Ta–Pb pair (neutral atoms, isolated), lowest-energy state found, ratio of the interatomic potential to the unscreened nuclear repulsion by scalar-relativistic r²SCAN (remark: not checked against measurements) => Coulomb screening function at an internuclear distance of 1 Å 0.00398, Coulomb screening function at an internuclear distance of 1.1 Å 0.00281